DFT results

[r²SCAN+rVV10] C2F6 adsorbed on silanol-terminated α-cristobalite SiO2(101), 4.9 single (non-geminal) silanols per nm², molecular adsorption, coverage 0.61 nm⁻²: distortion energy of the surface on adsorption = 0.00 eV, ΔE_def of the adsorbate = 0.00 eV, interaction energy of the deformed adsorbate and surface = -0.32 eV, nonlocal vdW term of the adsorption energy = -0.23 eV